Computed values

When MoF6 adsorbed on a full inhibitor layer of pyridine (bound by pyridine → C5H4N* + ½ H2; 4.6 per nm²), less one molecule per cell, on clean Mo(110) (1.54 nm² cell, gas at 10 Pa) is calculated with transition-state theory on rev-vdW-DF2//r2SCAN+rVV10 (remark: not checked against measurements; the inhibitors move aside, over an unknown barrier; with estimated vibrations), the log10 of the equilibrium fractional coverage by the intact molecule, ignoring reactions (400 °C) is 0.0.
When (cyclopentadienyl)tris(dimethylamido)hafnium adsorbed on α-cristobalite SiO2(101) with 4.9 Cl per nm² (1.63 nm² cell, gas at 10 Pa) is calculated with transition-state theory on ωB97M-V//r2SCAN+rVV10 (remark: not checked against measurements), the log10 of the equilibrium fractional coverage by the intact molecule, ignoring reactions (250 °C) is -8.3.
We ran transition-state theory on rev-vdW-DF2//r2SCAN+rVV10 on WF6 adsorbed on a full inhibitor layer of bis(dimethylamino)dimethylsilane (bound by SiMe2(NMe2)2 → SiC4H12N* + C2H6N*; 1.3 per nm²) on clean W(110) (1.48 nm² cell, gas at 10 Pa) (remark: not checked against measurements; the inhibitors move aside, over an unknown barrier; with estimated vibrations) and found that its log10 of the equilibrium fractional coverage by the intact molecule, ignoring reactions (400 °C) is -10.1.
We ran transition-state theory on r2SCAN+rVV10 on H2 adsorbed on a-MoO3 (4.1 OH nm⁻²), modelling the native oxide of molybdenum, bearing the surface product of O-H* + MoO2Br2 → O-MoO2Br* + HBr (1.46 nm² cell, gas at 10 Pa) (remark: not checked against measurements; one patch of a glass that a learned potential made; the precursor's own reaction is doubtful) and found that its log10 of the equilibrium fractional coverage by the intact molecule, ignoring reactions (250 °C) is -7.1.
We ran transition-state theory on ωB97M-V//r2SCAN+rVV10 on trimethylindium adsorbed on a full inhibitor layer of aniline (bound by aniline + OH* → C6H6N* + H2O; 4.2 per nm²) on a-HfO2 with a surface OH coverage of 6.7 per nm² (1.19 nm² cell, gas at 10 Pa) (remark: not checked against measurements; one patch of a glass that a learned potential made; with estimated vibrations) and found that its log10 of the equilibrium fractional coverage by the intact molecule, ignoring reactions (250 °C) is -6.2.
When tetrakis(tert-butoxo)hafnium adsorbed on O-terminated TiN(111) with 1 ML O on the sites of the next N layer and H on 1/3 of the O atoms (1.62 nm² cell, gas at 10 Pa) is calculated with transition-state theory on optB88-vdW//r2SCAN+rVV10 (remark: not checked against measurements; a lower, reacted state exists), the log10 of the equilibrium fractional coverage by the intact molecule, ignoring reactions (250 °C) is -5.5.
We ran transition-state theory on optB88-vdW//r2SCAN+rVV10 on tricarbonyl(trimethylenemethane)ruthenium adsorbed on a full inhibitor layer of pivalic acid (bound by tBuCOOH → C5H9O2* + ½ H2; 3.4 per nm²), less one molecule per cell, on clean Cu(111) (1.48 nm² cell, gas at 10 Pa) (remark: not checked against measurements; the inhibitors move aside, over an unknown barrier; with estimated vibrations) and found that its log10 of the equilibrium fractional coverage by the intact molecule, ignoring reactions (250 °C) is -9.3.
We ran transition-state theory on optB88-vdW//r2SCAN+rVV10 on tetrakis(ethylmethylamido)hafnium adsorbed on 4H-SiC(0001) with each outermost Si atom capped by a single OH (1.80 nm² cell, gas at 10 Pa) (remark: not checked against measurements; on the hexagonally stacked one of this polytype's two terraces) and found that its log10 of the equilibrium fractional coverage by the intact molecule, ignoring reactions (250 °C) is -6.7.
We ran transition-state theory on rev-vdW-DF2//r2SCAN+rVV10 on H2 adsorbed on amorphous Si3N4 with 4.3 NH2 and 4.3 NH per nm², carrying the product of N-H* + Ru(EtCp)(NC4H4) → N-Ru(EtCp)* + pyrrole (1.16 nm² cell, gas at 10 Pa) (remark: not checked against measurements; one patch of a glass that a learned potential made; the precursor's own reaction is doubtful; the slab has a lower form) and found that its log10 of the equilibrium fractional coverage by the intact molecule, ignoring reactions (250 °C) is -7.6.
When tetrakis(dimethylamido)hafnium adsorbed on a full inhibitor layer of butylsilane (bound by SiH3(nBu) → SiC4H10* + H2; 6.3 per nm²), less one molecule per cell, on clean Ru(0001) (1.57 nm² cell, gas at 10 Pa) is calculated with transition-state theory on r2SCAN+rVV10 (remark: not checked against measurements; the reference layer relaxed to a lower form; with estimated vibrations), the log10 of the equilibrium fractional coverage by the intact molecule, ignoring reactions (250 °C) is -10.1.
When bis(ethylcyclopentadienyl)ruthenium adsorbed on germanium (100) surface, 2×1 dimer reconstruction, with one hydrogen atom on each dimer atom (1.28 nm² cell, gas at 10 Pa) is calculated with transition-state theory on ωB97M-V//r2SCAN+rVV10 (remark: not checked against measurements), the log10 of the equilibrium fractional coverage by the intact molecule, ignoring reactions (250 °C) is -6.4.
We ran transition-state theory on HSE06-D3(BJ)//r2SCAN+rVV10 on H2 adsorbed on a-TiO2/O-MoO2(acac)* with 4.1 OH nm⁻², formed via O-H* + MoO2(acac)2 → O-MoO2(acac)* + Hacac (1.46 nm² cell, gas at 10 Pa) (remark: not checked against measurements; one patch of a glass that a learned potential made; the precursor's own reaction is doubtful) and found that its log10 of the equilibrium fractional coverage by the intact molecule, ignoring reactions (250 °C) is -7.9.
We ran transition-state theory on r2SCAN+rVV10 on trichloro(cyclopentadienyl)hafnium adsorbed on native-oxide model for ruthenium consisting of a disordered RuO2 layer on Ru(0001) with 3.8 OH per square nanometre (1.57 nm² cell, gas at 10 Pa) (remark: not checked against measurements; a structure isn't fully relaxed; includes a change of the surface's moments; one patch of a glass that a learned potential made) and found that its log10 of the equilibrium fractional coverage by the intact molecule, ignoring reactions (250 °C) is 0.0.
When tetrakis(dimethylamido)hafnium adsorbed on a full inhibitor layer of 3-hexyne (bound by hexyne → C6H9* + H*; 2.6 per nm²), less one molecule per cell, on clean C54-TiSi2(001) (1.57 nm² cell, gas at 10 Pa) is calculated with transition-state theory on rev-vdW-DF2//r2SCAN+rVV10 (remark: not checked against measurements; the slab has a lower form; with estimated vibrations), the log10 of the equilibrium fractional coverage by the intact molecule, ignoring reactions (250 °C) is -3.8.
We ran transition-state theory on r2SCAN+rVV10 on bis(cyclopentadienyl)ruthenium adsorbed on clean Ir(111) (1.02 nm² cell, gas at 10 Pa) (remark: crowded by its periodic images; the adsorbed molecule has a nearly broken bond) and found that its log10 of the equilibrium fractional coverage by the intact molecule, ignoring reactions (250 °C) is 0.0.
We ran transition-state theory on rev-vdW-DF2//r2SCAN+rVV10 on HfCl4 adsorbed on a full inhibitor layer of acetylacetone (enol) (bound by Hacac + OH* → C5H7O2* + H2O; 2.8 per nm²), less one molecule per cell, on Cu2O(100) model of the Cu native oxide, with 5.6 bridging OH sites per nm² (1.43 nm² cell, gas at 10 Pa) (remark: not checked against measurements; with estimated vibrations) and found that its log10 of the equilibrium fractional coverage by the intact molecule, ignoring reactions (250 °C) is 0.0.